## Co2FeGaIn3 (C2/m, #12)
SevenNet-l3i5 (machine-learned potential) results
B_0: 97 GPa

## Ca4Ga2Ir3RuSi2 (Fmm2, #42)
PET-MAD-S 1.6 (machine-learned potential) results
B_0: 52 GPa

## AsFe4P3Te4 (P1, #1)
MACE-MPA-0 (machine-learned potential) results
B_0: 67 GPa

## BiI6Na2Tl (R3, #146)
PBEsol results
B_0: 14 GPa

## ordered SrZn2Al0.5In0.5Si (C2, #5)
r2SCAN results
B_0: 64 GPa

## ordered LaY2Sn0.5Si0.5C (I4/mmm, #139)
PBEsol results
B_0: 80 GPa

## AlHgPSe (R3m, #160)
PBEsol results
B_0: 68 GPa

## CdTl4P4S (R3m)
PET-OMAD-S (machine-learned potential) results
B_0: 52 GPa

## PbZr3 (Cmcm, #63)
PBEsol results
B_0: 106 GPa

## BaCdRh2 (R-3m, #166)
HSE06 results
B_0: 69 GPa

## wurtzite AsGa
PET-OMAD-S (machine-learned potential) results
B_0: 65 GPa
measured: AsGa (zincblende, F-43m): bulk modulus = 75.5 GPa (300 K)

## Co4Si (I4/m, #87)
PBEsol results
B_0: 232 GPa

## K2NiO2Se2Sr2 (I4/mmm, #139)
PBEsol results
B_0: 55 GPa

## MoSe2Te2Ti (P2/m, #10)
r2SCAN+rVV10 results
B_0: 37 GPa

## Br3FNa4 (Pm-3m, #221)
PET-MAD-S 1.6 (machine-learned potential) results
B_0: 25 GPa

## ordered Mg0.4Cd0.2Hg0.4Te (R3m, #160)
PET-MAD-S 1.6 (machine-learned potential) results
B_0: 37 GPa

## ordered Na0.4K0.6Br (C2/m, #12)
MACE-MPA-0 (machine-learned potential) results
B_0: 15 GPa

## CaH6IrK (F-43m, #216)
LDA results
B_0: 45 GPa

## AgAl2CuSe4 (I-42m, #121)
PET-MAD-S 1.6+D3(BJ) (machine-learned potential) results
B_0: 66 GPa

## AlRuTa2 (Immm, #71)
PBEsol results
B_0: 209 GPa

## N2SrTi (R-3m, #166)
PET-OMAD-S (machine-learned potential) results
B_0: 165 GPa

## Zn5CdTe6 (P31m)
bond-order (force field) results
B_0: 53 GPa

## IPbTeTl (R3m, #160)
PBEsol results
B_0: 26 GPa

## NbSe4Ti (P-3m1, #164)
HSE06+D3(BJ) results
B_0: 53 GPa